First-principles data

Calculations on Na3AuO in #221 with PBE yield a harmonic mean of the directional hole effective masses of 0.662 mₑ. With PBE, we obtain for CoRuSi4 in #123 (remark: doubtful: it includes the strain energy of another functional's geometry) an energy relative to the composition-weighted average of CoSi2 and RuSi2 in their Fm-3m forms of -10.37 meV atom⁻¹. Calculations on anatase-type ZrO2 (001) in #141 (8.0 Å film) with SCAN yield an ionization potential (IP) of 6.20 eV. With HSE06@PBE, we obtain for rocksalt NaCl (001) in #225 (11.2 Å film) a calculated VBM–CBM gap of 6.37 eV. Experiment gives bulk NaCl (NaCl structure, Fm-3m) a band gap of 8.6 eV. With SevenNet-0 (machine-learned potential), we obtain for MnFe5 in #12 a G_VRH of 55.67 GPa and an E_Hill of 134.5 GPa. With PET-OMat-S (machine-learned potential), we obtain for the point defect Rb(Ca) (site 1 of 2) in Ca2ZnGe3H2 in #6 (1 in 8) an energy of substitution of 1.83 eV. With r2SCAN, we obtain for PdNi in R-3m an electronic DOS in a window of about ±0.4 eV centered on the Fermi energy of 1.070 states/eV per atom, a degree of spin polarisation around EF of -72.62 % and a maximum atom-resolved spin moment of 0.917 μB. Calculations on Hf3Ge3N8 in #44 with B3LYP yield a calculated largest Eg near the Fermi energy of 2.355 eV and a calculated energy gap between occupied and unoccupied states of 2.355 eV. Calculations on a neutral Ni-on-Si antisite (next to 2 Co and 2 Ni) in Co3NiSi8 in Cmmm (24-atom cell, from the pure elements) with r2SCAN yield an E_form of 1.26 eV. With PBEsol, we obtain for KAlSiO4 in P31c a calculated largest Eg near the Fermi energy of 4.524 eV and a calculated energy gap between occupied and unoccupied states of 4.524 eV. With LAK, we obtain for HfSnO4 (100) in #65 (13.4 Å film) an ionization potential (IP) of 7.77 eV. Calculations on tetragonal SnF2 (001) (10.2 Å film) with LDA yield an ionization potential (IP) of 5.72 eV. With PBE0@PBE, we obtain for GaBAl2As2Sb2 (010) in #8 (10.0 Å film) a conduction band minimum below the vacuum level of 3.82 eV. Calculations on In2S3 (0001) in #167 (8.8 Å film) with PBEsol yield a conduction band minimum below the vacuum level of 5.08 eV. Calculations on TiGeO4 (001) in #113 (17.6 Å film) with HSE06 yield a calculated minimum vertical band gap of 3.273 eV. With r2SCAN, we obtain for a neutral Al vacancy in MgAlB4 in Immm (24-atom cell) a mean outward relaxation of the nearest neighbours around the defect of 0.015 Å and a maximum displacement of a host atom from its unrelaxed position of 0.043 Å.